DFT results

formula, system, method, off-centre shift of lead relative to the lattice site [Å]
hexagonal GaN, "Pb on the Ga site (Pb_Ga), charge state -1", r²SCAN, 0.16